## clean (001) face of HfO$_2$ in the monoclinic phase, C atom (bonded to 2 H, C and Ga, and to Hf of the surface) of intact adsorbed GaEt3, coverage 0.95 per nm²
HSE06 ΔSCF on r²SCAN+rVV10 geometries results
remark: its lab check passed, but had no case like this; the surface is metastable, as it has a lower form
C 1s binding energy (referenced to the vacuum level of the adsorbate-free surface, calibrated to one measured line): 289.34 eV

## OH/H-terminated Si(100)-(2×1) (one of each per dimer, all OH on the same side of the dimer row), C atom (in a molecule with no bond to the surface; bonded to 2 O and C) of intact adsorbed CF3COOH, coverage 0.85 per nm²
r²SCAN ΔSCF on r²SCAN+rVV10 geometries results
remark: the surface is metastable, as it has a lower form; at best metastable, as a reacted form is lower; less sure, as electrons probably drifted into a level that the hole pulls down; a charge-transfer final state, so the main line may lie higher
C 1s binding energy (referenced to the vacuum level of the adsorbate-free surface, calibrated to one measured line): 293.08 eV

## clean W(110), C atom (bonded to 3 H and N; one of 2 alike) of intact adsorbed HNMe2, coverage 0.88 per nm²
r²SCAN ΔSCF on r²SCAN+rVV10 geometries results
remark: its lab check passed, but had no case like this
C 1s core-level binding energy (CLBE, Fermi-level reference, aligned to one measured peak): 285.76 eV

## amorphous SiO2 with 4.1 OH per nm², C atom (in C6H16N2Zr; bonded to 2 H, N and C; one of 2 alike) of the adsorbed product of the step O-H* + O-Zr(NEtMe)3* → (O)2Zr(NEtMe)2* + HNEtMe (earlier: Zr(NEtMe)4 binds at O-H and loses NEtMe as HNEtMe), coverage 0.69 per nm²
HSE06 ΔSCF on r²SCAN+rVV10 geometries results
remark: its lab check passed, but had no case like this; one small patch, and a learned potential made the glass; the surface is metastable, as it has a lower form; the product may have lower forms
C 1s binding energy (referenced to the vacuum level of the adsorbate-free surface, calibrated to one measured line): 291.03 eV

## clean Mo(110), C atom (in C10H24N3W; bonded to N and 3 C; one of 2 alike) of reacted W(NtBu)2(NMe2)2 (split into C10H24N3W (on Mo) and C2H6N (on Mo)), coverage 0.65 per nm²
PBEsol ΔSCF on r²SCAN+rVV10 geometries results
remark: its lab check passed, but had no case like this; other products may be lower
C 1s core-level binding energy (CLBE, Fermi-level reference, aligned to one measured peak): 286.18 eV

## β-Si$_3$N$_4$(0001) termination carrying 6.0 NH$_2$ + 6.0 NH per nm², C atom (in a molecule with no bond to the surface; bonded to 2 H, N and C; one of 4 alike) of intact adsorbed Hf(NEtMe)4, coverage 0.67 per nm²
HSE06 ΔSCF on r²SCAN+rVV10 geometries results
remark: its lab check passed, but had no case like this
C 1s binding energy (referenced to the vacuum level of the adsorbate-free surface, calibrated to one measured line): 290.33 eV

## bare Ir(111), C atom (bonded to 3 H and N; C-N 1.47 Å; one of 5 alike) of intact adsorbed Al(NMe2)3, coverage 0.98 per nm²
r²SCAN ΔSCF on r²SCAN+rVV10 geometries results
remark: its lab check passed, but had no case like this
C 1s core-level binding energy (CLBE, Fermi-level reference, aligned to one measured peak): 284.94 eV

## bare Co(0001), C atom (in C2H5; bonded to 3 H and C, and to Co of the surface) of the adsorbed product of the step ZnEt* → Zn* + Et* (earlier: ZnEt2 dissociates at its bond to Et), coverage 1.19 per nm²
RPBE ΔSCF on r²SCAN+rVV10 geometries results
remark: its lab check passed, but had no case like this; the product may have lower forms
C 1s core-level binding energy (CLBE, Fermi-level reference, aligned to one measured peak): 284.80 eV

## hydroxylated hexagonal La$_2$O$_3$(0001) (10.0 OH/nm²), C atom (in C6H17N2OZr; bonded to 3 H and N; one of 2 alike) of the adsorbed product of the step O-Zr(NEtMe)3* + H2O → O-Zr(NEtMe)2(OH)* + HNEtMe (earlier: Zr(NEtMe)4 binds at O-H and loses NEtMe as HNEtMe), coverage 0.83 per nm²
PBEsol ΔSCF on r²SCAN+rVV10 geometries results
remark: its lab check passed, but had no case like this; one of several forms of this termination; the surface is metastable, as it has a lower form; the product may have lower forms; a little less sure, as it converged slowly
C 1s binding energy (referenced to the vacuum level of the adsorbate-free surface, calibrated to one measured line): 289.19 eV

## ZrO$_2$($\bar{1}$11) (monoclinic, hydroxylated, bridging OH at 4.5 nm⁻²), C atom (bonded to H, O and C, and to O of the surface) of intact adsorbed MeCHO, coverage 0.75 per nm²
HSE06 ΔSCF on r²SCAN+rVV10 geometries results
remark: its lab check passed, but had no case like this; a bond of the surface opens
C 1s binding energy (referenced to the vacuum level of the adsorbate-free surface, calibrated to one measured line): 292.62 eV

## clean Pd(111), C atom (bonded to 3 H and C; one of 2 alike) of intact adsorbed acetylacetone (enol), coverage 0.95 per nm²
r²SCAN ΔSCF on r²SCAN+rVV10 geometries results
remark: its lab check passed, but had no case like this
C 1s core-level binding energy (CLBE, Fermi-level reference, aligned to one measured peak): 284.31 eV

## amorphous Al2O3 with 7.2 OH per nm², C atom (bonded to 3 H and C; one of 8 alike) of intact adsorbed Ti(OiPr)4, coverage 0.45 per nm²
PBEsol ΔSCF on r²SCAN+rVV10 geometries results
remark: its lab check passed, but had no case like this; one small patch, and a learned potential made the glass; the surface is metastable, as it has a lower form; a bond of the surface opens
C 1s binding energy (referenced to the vacuum level of the adsorbate-free surface, calibrated to one measured line): 290.08 eV